1. low-density a-InGaZnO4 (ρ = 5.53 g/cm³), H on metal at interstitial H (charge -1): LAK on r²SCAN geometries (remark: such values missed their lab check, which had only other elements; a learned potential made the glass; some sites include a lasting rearrangement of the glass; most sites probably have a lower form) arithmetic mean of the ²H C_Q magnitudes at 31 sites 0.059 MHz, magnitude of the ²H NQCC C_Q, lowest of 31 sites 0.030 MHz, magnitude of the ²H NQCC C_Q, highest of 31 sites 0.090 MHz, 1σ width of the distribution of ²H quadrupolar coupling (C_Q) magnitudes over 31 sites 0.017 MHz, size of the quadrupole coupling C_Q of ²H (mean over the 3 sites where it's bonded to 1 Ga) 0.085 MHz, size of the quadrupole coupling C_Q of ²H (mean over the 3 sites where it's bonded to 1 Ga and 1 Zn) 0.071 MHz